AuPd6Fe5 (space group Immm) was studied in r2SCAN, where its Drude plasma energy ħΩ_p equals 5.38 eV, its root mean square (RMS) electron velocity on the Fermi surface equals 5.44 ×10⁵ m/s, its λ × ρ0 equals 13.2 ×10⁻¹⁶ Ω m², its ħω_p,min equals 5.25 eV, its Drude plasma energy (maximum over directions) equals 5.59 eV and its ρ0λ along the best axis equals 11.1 ×10⁻¹⁶ Ω m². Ti6KS8 (space group P-3) was studied in r2SCAN, where its Drude plasma energy ħΩ_p equals 2.14 eV, its root mean square (RMS) electron velocity on the Fermi surface equals 2.67 ×10⁵ m/s, its λ × ρ0 equals 32.6 ×10⁻¹⁶ Ω m², its ħω_p,min equals 1.90 eV, its Drude plasma energy (maximum over directions) equals 2.55 eV and its ρ0λ along the best axis equals 24.0 ×10⁻¹⁶ Ω m².